Computed values

## NiAs-type BiPt
r2SCAN+rVV10 with the RPA's correction results
RPA-corrected average energy of a set of vacancies: 1.25 eV

## LaPd5 in P6/mmm
r2SCAN with the RPA's correction results
RPA-corrected average energy of a set of vacancies: 1.50 eV